DFT results

formula, case, functional, remark, result
O vacancy decorated with 2 Cl atoms near the amorphous HfO2/amorphous In2O3 interface, 0.6 Å into the amorphous In2O3 from interface 1, hybrid DFT (HSE06), one site in one model; a lower structure may be missing; not checked against measurements, "passivation reaction energy (negative if exothermic) exchanging atoms with Cl2 molecules (Fermi level at mid-gap of amorphous In2O3) 1.05 eV; passivation reaction energy (negative if exothermic) from 2 HCl, releasing H2 (Fermi level at mid-gap of amorphous In2O3) 3.01 eV"
V_O + Cl near the interface of a-SiO2 on a-InGaZnO4 (model 2), 1.2 Å into the amorphous InGaZnO4 from interface 1, hybrid DFT (HSE06), one site in one model; the defect moves or rebonds away from this site; a nearby site is lower; a lower structure may be missing; not checked against measurements, "passivation reaction energy (negative if exothermic) exchanging atoms with Cl2 molecules (Fermi level at mid-gap of amorphous InGaZnO4) -0.47 eV; passivation reaction energy (negative if exothermic) from HCl, releasing 1/2 H2 (Fermi level at mid-gap of amorphous InGaZnO4) 0.51 eV"
a Si dangling bond (backed by two Ge and one O) with added Cl near the interface of HfO2/SiO2 on Si0.75Ge0.25(001) strained to Si, "0.4 Å into the Si0.75Ge0.25 from interface 4, the lower (001) face of Si0.75Ge0.25 against SiO2", DFT (r2SCAN), "one site in one model; the site was built around H, so may be tight; a lower structure may be missing; not checked against measurements", "passivation reaction energy (negative if exothermic) exchanging atoms with Cl2 molecules (Fermi level at mid-gap of Si0.75Ge0.25) -3.19 eV; passivation reaction energy (negative if exothermic) from HCl, releasing 1/2 H2 (Fermi level at mid-gap of Si0.75Ge0.25) -2.22 eV"
chlorine-decorated oxygen vacancy close to the a-Al2O3/bixbyite-In2O3(001) interface, 1.2 Å into the amorphous Al2O3 from interface 1, hybrid DFT (HSE06), one site in one model; a lower structure may be missing; not checked against measurements, "passivation reaction energy (negative if exothermic) exchanging atoms with Cl2 molecules (Fermi level at mid-gap of bixbyite In2O3) -0.47 eV; passivation reaction energy (negative if exothermic) from HCl, releasing 1/2 H2 (Fermi level at mid-gap of bixbyite In2O3) 0.51 eV"
a Si dangling bond (backed by two N and one O) with added Cl near the interface of Si4O5N2 on Si(001), 4.1 Å into the amorphous Si4O5N2 from interface 1, HISS, "one site in one model; the site was built around H, so may be tight; a lower structure may be missing; not checked against measurements", "passivation reaction energy (negative if exothermic) exchanging atoms with Cl2 molecules (Fermi level at mid-gap of Si) -1.24 eV; passivation reaction energy (negative if exothermic) from HCl, releasing 1/2 H2 (Fermi level at mid-gap of Si) -0.22 eV"
an O vacancy with added Cl near the interface of amorphous Al2O3 on amorphous InGaZnO4, 5.1 Å into the amorphous Al2O3 from interface 1, hybrid DFT (HSE06), one site in one model; a nearby site is lower; a lower state of another sort isn't counted; a lower structure may be missing; not checked against measurements, "passivation reaction energy (negative if exothermic) exchanging atoms with Cl2 molecules (Fermi level at mid-gap of amorphous InGaZnO4) -0.32 eV; passivation reaction energy (negative if exothermic) from HCl, releasing 1/2 H2 (Fermi level at mid-gap of amorphous InGaZnO4) 0.66 eV"
Si dangling bond (backed by two Si and one O) with added Cl near the interface of HfO2/SiO2 on Si(001), "0.6 Å into the Si from interface 1, the upper (001) face of Si against SiO2", DFT (r2SCAN), "one site in one model; the site was built around H, so may be tight; a lower structure may be missing; not checked against measurements", "passivation reaction energy (negative if exothermic) exchanging atoms with Cl2 molecules (Fermi level at mid-gap of Si) -2.69 eV; passivation reaction energy (negative if exothermic) from HCl, releasing 1/2 H2 (Fermi level at mid-gap of Si) -1.72 eV"